Simulation summary

Compound & Symmetry & Functional & Remark & Alloy formation enthalpy from the Fm$\bar{3}$m parent compounds ZrH$_2$ and ZrO$_2$ [meV atom⁻¹] \\
\hline
HOZr & F$\bar{4}$3m & PBEsol & doubtful: it includes the strain energy of another functional's geometry & 224.1 \\